Simulation summary

HISS predicts that an N dangling bond (backed by three Ga) with added H near the interface of SiO2 on the polar faces of GaN (distance from interface 2 1.1 Å, within GaN, (000$\bar{1}$) N-face in contact with SiO$_2$) (remark: one site in one model; shallow levels aren't counted; a lower structure may be missing) has a charge state with the lowest formation energy at every Fermi level in the GaN gap of 0.00 e.